DFT results

crystal, space group, system, functional, result
AuPd₄, R3̄m, keeping the AuAg₄ lattice, PBEsol, average nearest-neighbour interatomic distance 2.833 Å; average nearest-neighbor distance at the 12-coordinate Pd site 2.860 Å
Al₂GaN₄Y, Cm, keeping the InGaAl₂N₄ lattice, PBEsol, average nearest-neighbour interatomic distance 1.914 Å; average nearest-neighbor distance at the 4-coordinate Y site 2.134 Å
N₆Nb₅, P6₃/mcm, "-1.5% biaxial strain parallel to (101̄0), zero out-of-plane strain", PBE, average nearest-neighbour interatomic distance 2.130 Å; minimum first-shell coordination distance d_min of N 2.117 Å; maximum first-shell bond length around nitrogen 2.192 Å
BiSb₅Sn₃Te₁₂, -, nanosheet, r2SCAN, average nearest-neighbour interatomic distance 3.061 Å; vertical distance between the top and bottom atoms 11.11 Å; a-axis lattice constant 7.562 Å; average nearest-neighbor distance at the 6-coordinate Sn site 3.155 Å
S₆SeSn₂TaTeV, P3m1, "+2.4% biaxial strain parallel to (0001), zero out-of-plane strain", rVV10, average nearest-neighbour interatomic distance 2.592 Å; minimum first-shell coordination distance d_min of S 2.387 Å; maximum first-shell bond length around sulfur 2.623 Å
MnCoPtNi, Pmmm, "+4.5% biaxial strain in the (001) plane, other dimensions held", PBE, average nearest-neighbour interatomic distance 2.679 Å; minimum first-shell coordination distance d_min of Ni 2.679 Å; maximum first-shell bond length around nickel 2.725 Å
Y3Au3Sb4, I-43d, "+2.4% biaxial strain in the (001) plane, other dimensions held", r2SCAN, average nearest-neighbour interatomic distance 2.889 Å; minimum first-shell coordination distance d_min of Sb 2.807 Å; maximum first-shell bond length around antimony 2.831 Å
HfReS₂Se₂, P6̄m2, keeping the MoReS₂Se₂ lattice, PBE+D3(BJ), average nearest-neighbour interatomic distance 2.499 Å; average nearest-neighbor distance at the 6-coordinate Hf site 2.609 Å
Al₃In₅N₈, P3m1, keeping the Ga₅Al₃N₈ lattice, r2SCAN, average nearest-neighbour interatomic distance 1.873 Å; average nearest-neighbor distance at the 4-coordinate In site 1.991 Å
Bi₄BrCl₃O₄, Amm2, "+3% biaxial strain parallel to (001), zero out-of-plane strain", PBE+D3(BJ), average nearest-neighbour interatomic distance 2.623 Å; minimum first-shell coordination distance d_min of Cl 3.108 Å; maximum first-shell bond length around chlorine 4.034 Å
Cl₆LuY, -, "nanosheet, biaxial strain ε_∥ = +1.5%", PBEsol, average nearest-neighbour interatomic distance 2.589 Å; vertical distance between the top and bottom atoms 2.940 Å; minimum first-shell coordination distance d_min of Cl 2.583 Å; maximum first-shell bond length around chlorine 2.635 Å
SrAl2HfO6, R32, on the lattice of BaAl2HfO6, PBE, average nearest-neighbour interatomic distance 2.012 Å; average nearest-neighbor distance at the 12-coordinate Sr site 2.741 Å
RuPdNi2Si4, Pm, "+2.25% uniaxial strain along [010], other dimensions held", PBEsol, average nearest-neighbour interatomic distance 2.344 Å; minimum first-shell coordination distance d_min of Ni 2.333 Å; maximum first-shell bond length around nickel 2.467 Å
GeSn, R3m, "+3% biaxial strain parallel to (0001), zero out-of-plane strain", PBEsol, average nearest-neighbour interatomic distance 2.650 Å; minimum first-shell coordination distance d_min of Sn 2.677 Å; maximum first-shell bond length around tin 2.861 Å
WP2, Cmc21, +1.2% shear strain between [010] and [001], PBEsol, average nearest-neighbour interatomic distance 2.268 Å; minimum first-shell coordination distance d_min of W 2.470 Å; maximum first-shell bond length around tungsten 2.493 Å
Mo₃Se₃Te₅W, Pm, "+3% biaxial strain parallel to (001), zero out-of-plane strain", r2SCAN+D3(BJ), average nearest-neighbour interatomic distance 2.676 Å; minimum first-shell coordination distance d_min of Mo 2.630 Å; maximum first-shell bond length around molybdenum 2.993 Å